Calculated properties

Crystal	System	Method	Remark	Thermochemical threshold energy at 0 K [eV]
reaction IrO₂H(g) + e⁻ → IrO₂⁺(g) + H⁻(g) + e⁻	-	PBE0-D3(BJ)//ωB97X-D3(BJ)	not checked against measurements	13.41
electron-attachment-induced dissociation of gaseous GaS into Ga⁻ and a neutral sulfur atom	-	ωB97M-V//ωB97X-D3(BJ)	not checked against measurements; an atom's spin-orbit lowering may be too small	3.33
the gas-phase dissociative electron attachment e⁻ + CF3CF2CH3 → CH3CFCF3 + F⁻	parent molecule: 1,1,1,2,2-pentafluoropropane	ωB97M-V//ωB97X-D3(BJ)	not checked against measurements	1.76
gas-phase ion-pair formation e⁻ + HtBu-amd → tBu-amd⁺ (rearranged) + H⁻ + e⁻	parent molecule: N,N'-di-tert-butylacetamidine	B2GP-PLYP-D3(BJ)//ωB97X-D3(BJ)	not checked against measurements	8.72
gas-phase dissociative electron attachment e⁻ + Cu(acac)(PH3) → Cu(PH3)⁻ (as loosely held pieces) + acac	acac: acetylacetonato	r²SCAN-D4//ωB97X-D3(BJ)	not checked against measurements	3.68
gas-phase dissociative ionization e⁻ + LaMe2(OH) → LaMe(OH) + CH3⁺ + 2 e⁻	-	PBE0-D3(BJ)//ωB97X-D3(BJ)	not checked against measurements	12.51
the gas-phase dissociative ionization e⁻ + BMe(NH3) → B(NH3) + CH3⁺ + 2 e⁻	-	ωB97M-V//ωB97X-D3(BJ)	not checked against measurements	13.55
gas-phase ion-pair formation e⁻ + GeMe3(CH2tBu) → GeMe2(CH2tBu)⁺ + CH3⁻ + e⁻	-	PBE0-D3(BJ)//ωB97X-D3(BJ)	not checked against measurements	9.35
gas-phase dissociative electron attachment e⁻ + Sn(O)Me2 → SnMe2⁻ + O	-	CCSD(T)//ωB97X-D3(BJ)	not checked against measurements	2.96
NH₂⁺ + Hf(NH₂)₃ + 2e⁻ fragmentation channel of gas-phase Hf(NH₂)₄ under electron impact	-	PBE0-D3(BJ)//ωB97X-D3(BJ)	not checked against measurements	15.51
PH₃⁺ + W(CO)₄ + 2e⁻ fragmentation channel of gas-phase W(CO)₄(PH₃) under electron impact	-	ωB97M-V//ωB97X-D3(BJ)	not checked against measurements	11.41
gas-phase dissociative electron attachment e⁻ + SbH2Me → SbH2 + CH3⁻	-	r²SCAN-D4//ωB97X-D3(BJ)	not checked against measurements	2.31
gas-phase dissociative ionization e⁻ + IrCp(CO)(py) → IrCp(py) + CO⁺ + 2 e⁻	py: pyridine	r²SCAN-D4//ωB97X-D3(BJ)	not checked against measurements	15.46
gas-phase dissociative electron attachment e⁻ + SiCl3(NEt2) → SiCl3⁻ + NEt2	-	r²SCAN-D4//ωB97X-D3(BJ)	not checked against measurements	1.07
gas-phase ion-pair formation e⁻ + Zr(MeCp)2(OMe) → Zr(MeCp)2⁺ + OCH3⁻ + e⁻	-	r²SCAN-D4//ωB97X-D3(BJ)	not checked against measurements	8.34
gas-phase dissociative electron attachment e⁻ + Si(tBu)Cl2 → Si(tBu)Cl + Cl⁻	-	ωB97M-V//ωB97X-D3(BJ)	not checked against measurements	-0.24
gas-phase dissociative ionization e⁻ + Hf(OEt)4 → Hf(OEt)3 + OEt⁺ (rearranged) + 2 e⁻	-	B2GP-PLYP-D3(BJ)//ωB97X-D3(BJ)	not checked against measurements	11.45
gas-phase dissociative ionization e⁻ + GeH2(SMe2) → GeH(SMe2) + H⁺ + 2 e⁻	-	B2GP-PLYP-D3(BJ)//ωB97X-D3(BJ)	not checked against measurements	16.46
gas-phase DEA reaction PbH₄ + e⁻ → PbH₃ + H⁻	-	r²SCAN-D4//ωB97X-D3(BJ)	not checked against measurements	2.05
the gas-phase dissociative electron attachment e⁻ + InBr3(CO) → InBr2(CO) + Br⁻	-	r²SCAN-D4//ωB97X-D3(BJ)	not checked against measurements	-0.06
gas-phase ion-pair production with cation rearrangement (e⁻ + ZnCl(NSi₂H₆) → ZnCl⁻ + NSi₂H₆⁺ + e⁻)	-	PBE0-D3(BJ)//ωB97X-D3(BJ)	not checked against measurements	7.51
the gas-phase dissociative electron attachment e⁻ + GeH2(NMe3) → GeH2⁻ + NMe3	-	CCSD(T)//ωB97X-D3(BJ)	not checked against measurements	0.17
reaction TaH₂Cl₃(g) + e⁻ → TaH₂Cl₂⁺(g) + Cl⁻(g) + e⁻	-	CCSD(T)//ωB97X-D3(BJ)	not checked against measurements	8.34
gas-phase dipolar dissociation e⁻ + BaO → Ba⁺ + O⁻ + e⁻	-	r²SCAN-D4//ωB97X-D3(BJ)	not checked against measurements	9.65